Calculated properties

compound, case, functional, remark, electric quadrupole coupling constant C_Q of the O-17 nucleus [MHz]
"amorphous mixed oxide of indium, gallium and zinc in the atomic proportions 5:1:6", "O atom (bonded to 2 In and 2 Zn at 1.98 to 2.52 Å), sample 7, generated by quenching, no defect introduced", LAK on r²SCAN geometries, such values missed their lab check; a learned potential made the glass, 3.05